optB88-vdW//rev-vdW-DF2 run on CH3CHCH2(ads) → CH2CHCH2(ads) + H(ads) on the Mo(321) surface (remark: not checked against measurements) finished: ΔE_rxn (species adsorbed separately) = -0.83 eV